DFT results

Q: What does DFT-r2SCAN give for V3C (Pmmn)?
A: The mean V Bader volume is 11.8 Å³ and the mean C Bader volume is 10.7 Å³.